Within r2SCAN, the (110) surface of CaY4Rh5 in P4/mmm (9.6 Å film) is found to have a surface energy of 1.37 J/m2.
Within MS1, the (110) face of tetragonal CrPt$_{5}$ in P4/mmm, tetragonal (film 3.8 angstroms in thickness) is found to have a density of states within about 0.2 eV of the Fermi level of 1.299 states/eV per atom, a spin polarisation near the Fermi level of -1.09 % and a largest spin moment on one atom of 1.400 μB.
N-site C (CN) in tetragonal La$_{2}$NiN$_{2}$ in I4/mmm, tetragonal (1 out of 10) was studied in PBEsol+DMFT, where its largest lasting moment of a d shell in the paramagnet equals 0.238 μB and its largest instantaneous moment of a d shell equals 1.036 μB.
Within SevenNet-l3i5 (machine-learned potential), tetragonal Hf$_{4}$FeSi in P4/mcc, tetragonal is found to have a bulk modulus of 139 GPa.
A sheet of Bi3Se4 in R-3m (2 layers) was studied in r2SCAN+rVV10, where its work function equals 4.66 eV.
Within r2SCAN, orthorhombic CoPt$_{5}$Ni$_{6}$ in Immm, orthorhombic is found to have a volume of 12.8 Å³/atom.
Neutral antisite Ge on the Sn sublattice (GeSn) (4-fold site) in tetragonal La$_{2}$Ir$_{4}$Sn$_{3}$Ge in P$\bar{4}$m2, tetragonal (30-atom supercell, referenced to the pure elements) was studied in PBEsol, where its formation energy equals -0.63 eV.
Within PBEsol, cubic TiFeCoGa in F$\bar{4}$3m, cubic is found to have a density of states within about 0.4 eV of the Fermi level of 0.376 states/eV per atom.
Within r2SCAN, monoclinic CuAg$_{3}$Cd$_{2}$Si$_{2}$Te$_{8}$ in C2, monoclinic is found to have a volume of 30.6 Å³/atom.
Within rMS-RPBEl, the (110) face of tetragonal Mg$_{4}$ZnGa in P4/mmm, tetragonal (film 11.5 angstroms in thickness) is found to have a work function of 3.74 eV.
cubic MgYAuCu in F$\bar{4}$3m, cubic was studied in r2SCAN, where its lattice constant a equals 6.770 Å, its density equals 8.001 g/cm³, its mean distance to the nearest neighbour equals 2.931 Å and its shortest distance between two atoms equals 2.931 Å.
MgCo2P2 in I4/mmm was studied in PBEsol+DMFT, where its largest lasting moment of a d shell in the paramagnet equals 0.155 μB and its largest instantaneous moment of a d shell equals 1.337 μB.
Within PBEsol, Cd2HgSe2Te in Cm is found to have a shear modulus (Hill average) of 14.44 GPa, a Young's modulus (Hill average) of 39.35 GPa, a Poisson's ratio (Hill average) of 0.363, a longitudinal speed of sound in a polycrystal of 3.210 km/s, a transverse speed of sound in a polycrystal of 1.490 km/s and an elastic Debye temperature of 160.3 K.
A film, in (111) orientation, of Ti$_{6}$Al$_{2}$C (roughly 14 angstroms thick, using the ordered phase's crystallographic axes, outermost aluminum atoms replaced by gallium) was studied in r2SCAN, where its net magnetic moment equals 0.46 μB/atom.
Within HSE06, the (100) face of tetragonal K$_{2}$NaScF$_{6}$ in I4/m, tetragonal (film 8.9 angstroms in thickness) is found to have an ionization energy of 8.21 eV.
The (001) surface of In3Ga2Te5 in I4/mmm (15.0 Å film) was studied in HSE12, where its work function equals 4.65 eV.
monoclinic Rh$_{3}$Co$_{3}$Ru$_{2}$ in P2/m, monoclinic was studied in SevenNet-0 (machine-learned potential), where its transverse speed of sound in a polycrystal equals 2.155 km/s and its elastic Debye temperature equals 309.8 K.
A neutral Ca vacancy (VCa) in orthorhombic CaTl$_{2}$O$_{4}$ in Cmcm, orthorhombic (42-atom simulation cell) was studied in rVV10, where its calculated gap between filled and empty levels equals 0.000 eV.
Within r2SCAN, a (110) film of TiTaWAl (about 12 Å thick, with Cu for the outermost Al) is found to have a density of states within about 0.2 eV of the Fermi level of 0.682 states/eV per atom.
Within HSE06, the (110) face of pyrite-type SiN$_{2}$ (film 4.7 angstroms in thickness) is found to have a calculated band gap of 1.03 eV.
The (101) surface of TaAu in P4/mmm (11.8 Å film) was studied in r2SCAN, where its mean distance to the nearest neighbour equals 2.813 Å, its distance between the film's outermost nuclei equals 9.539 Å and its shortest distance between two atoms equals 2.739 Å.
Within HSE06, P-site As (AsP) (9-fold site) in hexagonal MgCo$_{6}$P$_{4}$ in P$\bar{6}$m2, hexagonal (1 out of 12) (remark: doubtful: the cell isn't fully relaxed) is found to have a substitution energy of 1.46 eV.
trigonal La$_{3}$O$_{8}$ in P$\bar{3}$1m, trigonal was studied in HSE06, where its calculated band gap equals 0.00 eV.
Within PBEsol, In substituting for Ir (site 1 of 2) in Hf2MnFeIr2Al2 in P-4m2 (1 in 8) is found to have a substitution energy of 3.32 eV.